Computed values

compound, symmetry, system, functional, remark, result
CCHCHCHCO(a) → CCHCHCHC(a) + O(a) on the Rh(111) surface with a preadsorbed oxygen density of 7.9 atoms/nm², -, periodic surface cell of 1.01 square nanometres, harmonic transition-state theory on r²SCAN+rVV10//rev-vdW-DF2, "the same calculation in rev-vdW-DF2 missed its lab check on clean surfaces' barriers; the layer rearranges into a higher form than its reference, and a lower one may exist; the barrier may be too high, as the path starts above the reactants' lowest state; the search may have missed a lower arrangement of the layer; the slab's lower magnetic state isn't used", "log10 of the forward rate constant in s⁻¹ (200 °C) -9.9; log10 of the forward rate constant in s⁻¹ (300 °C) -5.8; log10 of the forward rate constant in s⁻¹ (400 °C) -3.0; log10 of the backward rate constant in s⁻¹ (300 °C, per site at unit coverages) 0.2"
bare GaN(112̄0), -, "reaction Sc (adatom) + Ga (top layer) → Sc (top layer) + Ga (adatom) (an adatom's exchange into the top layer), 1.14 nm² simulation cell", r²SCAN+rVV10, not checked against measurements, "reaction energy -1.85 eV; reaction energy (to the product, at the best site found) -2.05 eV"
Si(100)-(2×1) slab with one OH at the same end of every dimer in a row and one H at the opposite end, -, "Si atom (in a molecule with no bond to the surface; bonded to N and 3 C) of intact adsorbed SiMe3(NMe2), areal coverage of 0.85 per square nanometer", r²SCAN ΔSCF on r²SCAN+rVV10 geometries, not checked against measurements, core-level Si 2p3/2 binding-energy shift (relative to Si bonded to N and 3 C in gaseous SiMe3(NMe2)) -0.41 eV; initial-state part of the Si 2p3/2 shift (relative to Si bonded to N and 3 C in gaseous SiMe3(NMe2)) 0.64 eV; final-state (screening) part of the Si 2p3/2 shift (relative to Si bonded to N and 3 C in gaseous SiMe3(NMe2)) -1.05 eV
copper disulphide, "Pnnm, orthorhombic", -, HSE06, not checked against measurements, ballistic conductance per area (across the (001) plane) 0.585 ×10¹⁵ S/m²; ballistic conductance per area (across the (100) plane) 0.711 ×10¹⁵ S/m²; ballistic conductance per area (across the (010) plane) 0.490 ×10¹⁵ S/m²; ballistic conductance per area (across the (110) plane) 0.663 ×10¹⁵ S/m²; ballistic conductance per area (across the (101) plane) 0.616 ×10¹⁵ S/m²; ballistic conductance per area (across the (011) plane) 0.587 ×10¹⁵ S/m²
bare Mo(110) slab, -, "surface Mo atom (bonded to 10 Mo, and to N and C of the adsorbate; 0.1 Å above the adsorbate-free surface's top heavy atom) beside intact adsorbed 1,2,4-triazole, areal coverage of 0.89 per square nanometer", r²SCAN ΔSCF on r²SCAN+rVV10 geometries, "its lab check passed, but had no case like this", "core-level Mo 3d5/2 binding energy (from the Fermi level, calibrated to one measured line) 227.95 eV; core-level Mo 3d5/2 binding-energy shift (relative to the substrate's own line) 0.06 eV; initial-state part of the Mo 3d5/2 shift (relative to the substrate's own line) 0.18 eV; final-state (screening) part of the Mo 3d5/2 shift (relative to the substrate's own line) -0.12 eV"
α-quartz silicon(IV) oxide, "P3₂21, trigonal", "V(O)–Hf(Si) center, charge state -1, total spin 1/2, approximate point group C1", PBEsol on HSE06 geometries, "a lower, rearranged state exists", net spin on all the Hf atoms 0.49 electrons; net spin on all the O atoms 0.31 electrons; net spin on all the Si atoms 0.20 electrons
"4H-SiC(0001), with one H on each top Si atom, after adsorbing 2.0 H per nm²", -, "removal of one surface atom as CH4(g), in-plane supercell area: 0.98 nm2", rev-vdW-DF2//r²SCAN+rVV10, "not checked against measurements; a rebuilt layer, which a real surface needn't reach; an upper bound; on the hexagonally stacked one of this polytype's two terraces", "removal energy (at the easiest site found, with any ligands taken from the surface) 2.94 eV"
pair of neutral Ni and Hf atoms in vacuum, -, "lowest-lying state found, measured from the free-atom dissociation limit", scalar-relativistic r²SCAN, not checked against measurements, interaction energy (0.7 Å apart) 695.8 eV; interaction energy (0.8 Å apart) 384.3 eV; interaction energy (0.9 Å apart) 219.7 eV